We ran r²SCAN on interstitial Sn diffusion in monoclinic ZrO<sub>2</sub> (P2<sub>1</sub>/c, No. 14) (path: the lowest for long-range travel along one line, charge 0) (remark: not checked against measurements) and found that its activation barrier for hopping is 2.16 eV.
We ran RPBE on diffusion of the interstitial C along the Σ3 (112)[1-10] symmetric tilt grain boundary in CsCl-type RuAl (remark: not checked against measurements) and found that its E<sub>m</sub> along [1-10] is 2.02 eV, its E<sub>m</sub> along [11-1] is 2.56 eV, its minimum migration barrier over directions, relative to the bulk value is 0.47 eV and its migration barrier in the easiest direction minus the bulk's, plus the segregation energy is -0.85 eV.
When Cu migration by the vacancy mechanism in W (Im-3m) (path: the lowest for long-range travel, on W's site, paired with a vacancy of W) is calculated with RPBE, the activation barrier for hopping is 1.75 eV.
We ran RPBE on interstitial Zr in Zr4Al3 (P6/mmm) (remark: the same calculation in r2SCAN missed its lab check on diffusion in compounds; its lowest form is Zr on Al's site plus Al interstitial; a lower path may exist) and found that its activation energy for migration within the ab plane is 0.47 eV, its basal-plane diffusion activation energy Q, E<sub>f</sub> + E<sub>m</sub>, stoichiometric composition at 300 °C is 5.03 eV, its E<sub>m</sub> (⊥ c) from the lowest metastable minimum on the path is 0.13 eV, its activation energy for migration along [001] is 0.81 eV, its c-axis diffusion activation energy Q, E<sub>f</sub> + E<sub>m</sub>, stoichiometric composition at 300 °C is 5.36 eV and its migration energy along c, referenced to the lowest-energy metastable state on the migration path is 0.68 eV.
When Al diffusion via vacancies in TaC (tantalum carbide) (Fm-3m, No. 225) (replacing carbon, with a carbon-site vacancy as its partner) is calculated with r²SCAN (remark: not checked against measurements; activation energies built on it missed their lab check), the activation energy for migration in three dimensions is 2.29 eV and the E<sub>saddle</sub>,max (solute hops) − E<sub>min</sub> (solute–vacancy pair) is 2.14 eV.
When Ag diffusion via vacancies in TiB<sub>2</sub> (titanium boride) (P6/mmm, No. 191) (replacing titanium, with a titanium-site vacancy as its partner) is calculated with HSE06 on r²SCAN geometries (remark: not checked against measurements; a hybrid on so coarse a k-mesh is unreliable in a metal; activation energies built on it missed their lab check), the migration barrier within the (001) plane is 5.30 eV.
We ran RPBE on diffusion of the interstitial O along the Σ3 (111)[1-10] symmetric tilt grain boundary in CsCl-type NiAl (remark: not checked against measurements) and found that its E<sub>m</sub> along [1-10] is 0.91 eV, its E<sub>m</sub> along [11-2] is 0.91 eV, its minimum migration barrier over directions, relative to the bulk value is 0.82 eV and its migration barrier in the easiest direction minus the bulk's, plus the segregation energy is -0.38 eV.
We ran RPBE on r²SCAN geometries on interstitial Au diffusion in WN (tungsten nitride) (Pm-3m, No. 221) (remark: not checked against measurements) and found that its activation energy for migration in three dimensions is 3.39 eV and its solution energy at the highest saddle point, relative to bulk Au is 8.75 eV.